Calculated properties

Compound; Symmetry; Case; Functional; Remark; Result; experimental value
Al3InS2Se4; P1; -; r2SCAN; -; "hole mass (harmonic mean over directions) 0.855 m_e; highest zone-centre vibration of the computed cell 494.5 cm⁻¹; energy of mixing from Al2SSe2 and In2SSe2 in the Cc structure 1.644 meV/atom"; -
cubic SnAl7Pt4; P-43m; -; r²SCAN-L; -; volume 17.9 Å³ per atom; -
trigonal Mg2CaSb2; P-3m1; -; GLLB-SC; -; theoretical smallest direct gap 2.438 eV; -
cubic HgPtNbLi; F-43m; -; PBEsol; doubtful; static dielectric constant 36.4; -
tetragonal CuMgSr2; P4mm; using the Sr2MgAg cell parameters; r2SCAN; -; resistivity times mean free path, ρλ (along c) 17.23 10⁻¹⁶ Ω m²; -
ZnHgS2; P3m1; -; r²SCAN+SOC; -; formation energy -0.59 eV per atom; -
alpha-Bi; -; +3% strain along the [1-100] axis, no transverse cell relaxation; HSE12s; -; theoretical band gap 0.00 eV; unstrained Bi (R-3m): smallest direct gap 0.01 eV (semimetal, gap at L point, approximate)
BaLaCoS4; I4mm; -; mBEEF; -; density of states within about 0.2 eV of the Fermi level 0.142 states/eV per atom; -
tetragonal ZrBaO3; I4/mcm; -; HSE06; -; theoretical band gap 4.73 eV; ZrBaO3 (cubic perovskite, Pm-3m): band gap 5.3 eV
monoclinic Ca5Sr3N4F4; Cm; -; PBEsol+D3(BJ); doubtful: it includes the strain energy of another functional's geometry; energy of mixing from Sr2NF and Ca2NF in the Fd-3m structure 25.73 meV/atom; -
hexagonal Al6AuAg3Sr2; P-6m2; -; HSE06; -; theoretical band gap 0.00 eV; -
tetragonal Sn4InCo; P4/mmm; -; PBEsol+DMFT; -; theoretical band gap 0.00 eV; -